Calculations on the reaction H(g) → H(surface) on H-terminated Ge(110) (one H per top Ge atom) with 8.8 H per nm² additionally adsorbed (1.36 nm² supercell) with RPBE//r²SCAN+rVV10 (remark: r2SCAN+rVV10 missed its lab check on metals; a rebuilt layer, which a real surface needn't reach) yield a mean ΔE_rxn from zero up to this coverage of -2.04 eV.

Calculations on the reaction HCl(g) → HCl(surface, split or whole) on initially bare Si(111), with adatoms and rest atoms (2×2), after adsorbing 7.8 HCl per nm² (1.53 nm² cell) with rev-vdW-DF2//r²SCAN+rVV10 (remark: r2SCAN+rVV10 missed its lab check on metals; a rebuilt layer, which a real surface needn't reach) yield a mean ΔE_rxn from zero up to this coverage of -1.71 eV and an incremental reaction energy, averaged from 5.9 per nm² up to this coverage of -0.42 eV.

Calculations on the reaction H(surface) + HCl(g) → Cl(surface) + H2(g) on H-terminated 4H-SiC(000-1) (one H per top C) with 3.1 H per nm² replaced by Cl (0.98 nm² supercell) with rev-vdW-DF2//r²SCAN+rVV10 (remark: r2SCAN+rVV10 missed its lab check on metals; on the hexagonally stacked one of this polytype's two terraces) yield a mean ΔE_rxn from zero up to this coverage of 0.60 eV and an incremental reaction energy, averaged from 1.0 per nm² up to this coverage of 0.62 eV.

With r²SCAN+rVV10, we obtain for the reaction HF(g) → F(surface) + 1/2 H2(g) on clean Rh(100) surface after uptake of 7.0 F atoms/nm² (1.15 nm² supercell) (remark: this method missed its lab check; its electronic state is in doubt) a mean ΔE_rxn from zero up to this coverage of -0.29 eV.